crystal	space group	case	functional	electronic density of states at the Fermi energy, N(EF) [states/(eV atom)]
Ni3Si	Pm-3m	randomly placed Ni atoms on Si sites, 5.8 per 100 lattice sites, or 23% of the Si sites, begun with parallel moments	LDA on PBEsol geometries	1.3